[r2SCAN+rVV10] Sc-doped rutile TiO₂ with 1 Sc replacing Ti and 1 interstitial Li per 16 formula units, space group P1, lowest-energy configuration sampled, fully relaxed at zero pressure, a ≤ b in the parent rutile frame (remark: not checked against measurements; the rutile cell can't hold a distortion that may lower it; undoped rutile TiO2 comes out much too soft; includes local shifts around the defects): polar displacement parallel to a averaged over titanium sites = 0.007 Å, mean Ti polar displacement along the b axis = 0.014 Å, mean Ti polar displacement ⟨uc⟩ = 0.014 Å, P_ionic from formal oxidation states = 3.0 μC cm⁻²